Calculated properties

Pb3SnS4 in Pmn21, no. 31 | HSE06 | calculated band gap 1.42 eV